Calculated properties

Crystal; Space group; System; Theory; Remark; Result
Au2Mg; I4/mmm; -; PBEsol; -; density of states within about 0.4 eV of the Fermi level 0.303 states/eV per atom
VSe2; P-3m1, #164; neutral B interstitial (B_{i}), biaxially strained by +1.5% in the (0001) plane, cell of 24 atoms; PBE+D3(BJ); -; "density of states within about 0.4 eV of the Fermi level 0.622 states/eV per atom; spin polarisation near the Fermi level 2.23 %; net spin moment of the cell 1.943 μB; largest spin moment on one atom 0.519 μB"
rock salt ZrN; Fm-3m, #225; Pb incorporated on the Zr sublattice (PbZr), 1/16 substitution; PW91; doubtful: the k-mesh, or the interpolation on it, may be too coarse; density of states within about 0.4 eV of the Fermi level 0.310 states/eV per atom
NbWSe4; P-6m2; As substituting for Se (next to 3 Nb), 1 in 16; GFN1-xTB (tight binding); -; density of states within about 0.4 eV of the Fermi level 0.625 states/eV per atom
AuSn2; Pbca; neutral Sn vacancy (site 1 of 2), 24-atom cell; PBEsol; -; density of states within about 0.4 eV of the Fermi level 0.386 states/eV per atom
TiTaC2; R-3m; neutral Ti vacancy, 28-atom cell; PBE; -; density of states within about 0.4 eV of the Fermi level 0.238 states/eV per atom
WTa3N4; P-6m2, #187; -; AM05; -; density of states within about 0.4 eV of the Fermi level 0.277 states/eV per atom
WNb2CN2; P3m1, #156; neutral O interstitial (O_{i}), calculated in a cell of 24 atoms; PBE; -; density of states within about 0.4 eV of the Fermi level 0.195 states/eV per atom
CuZnSe2; R3m; -; RPBE; -; density of states within about 0.4 eV of the Fermi level 0.526 states/eV per atom
1T-NbSe2; P-3m1, #164; Bi incorporated on the Nb sublattice (BiNb), Bi doping level: 11.1%; r2SCAN+D3(BJ); doubtful: a reported test of magnetic order or of stability may not show what is said of it; density of states within about 0.4 eV of the Fermi level 0.376 states/eV per atom
Fe3CoNi8; Pmmm; Al substituting for Ni (site 2 of 5), 12.5% Al; PBEsol; -; "density of states within about 0.4 eV of the Fermi level 0.937 states/eV per atom; spin polarisation near the Fermi level -53.76 %; largest spin moment on one atom 2.818 μB"
Ag; -; Au on a lattice site (AuAg), 1/27 substitution; SCAN; doubtful; density of states within about 0.4 eV of the Fermi level 0.273 states/eV per atom
Pd2Hf; I4/mmm, #139; Pt incorporated on the Pd sublattice (PtPd), 1/18 substitution; PBE; -; density of states within about 0.4 eV of the Fermi level 0.538 states/eV per atom
Ni4MgCa; F-43m, #216; Cu incorporated on the Ni sublattice (CuNi), 1/16 substitution; revTPSS; -; density of states within about 0.4 eV of the Fermi level 0.860 states/eV per atom
CuPdSi2Ge2; R3m, #160; Ga incorporated on the Si sublattice (GaSi) (10-fold site), 1/8 substitution; PBE; -; density of states within about 0.4 eV of the Fermi level 0.344 states/eV per atom
W2C; P-31m, #162; -; PBE; -; density of states within about 0.4 eV of the Fermi level 0.549 states/eV per atom
Zr3CN2; P-1, #2; -; r2SCAN; -; density of states within about 0.4 eV of the Fermi level 0.271 states/eV per atom
Co2LaB2; I4/mmm, #139; neutral antisite La on the Co sublattice (LaCo), calculated in a cell of 25 atoms; PBEsol; -; density of states within about 0.4 eV of the Fermi level 0.584 states/eV per atom
Si8CGe7; Amm2, #38; Sb incorporated on the Ge sublattice (SbGe) (site 2 of 4), Sb doping level: 7.14%; r2SCAN; -; density of states within about 0.4 eV of the Fermi level 0.067 states/eV per atom
VNb2Ta3N6; P3, #143; neutral vacant Nb site (Va_{Nb}) (6-fold site), calculated in a cell of 36 atoms; r2SCAN; -; density of states within about 0.4 eV of the Fermi level 0.240 states/eV per atom
CuCdO2; P3m1, #156; Fe incorporated on the Cu sublattice (FeCu) (site 2 of 2), Fe doping level: 25%; PBEsol; -; "density of states within about 0.4 eV of the Fermi level 0.547 states/eV per atom; largest spin moment on one atom 3.229 μB"
ordered NbS1.5Se0.5; P3m1, #156; neutral vacant S site (VS) (site 1 of 3), calculated in a cell of 24 atoms; PBE+D3(BJ); doubtful; density of states within about 0.4 eV of the Fermi level 0.573 states/eV per atom
ordered Mg5Al1.5In0.5; Cm, #8; -; PBE; -; "density of states within about 0.4 eV of the Fermi level 0.380 states/eV per atom; energy of mixing from Mg5In2 and Mg5Al2 in the C2/m structure 0.238 meV/atom"
ordered Zr0.5Ti0.5Si0.5Ge0.5; Pm, #6; -; PBEsol; -; density of states within about 0.4 eV of the Fermi level 0.407 states/eV per atom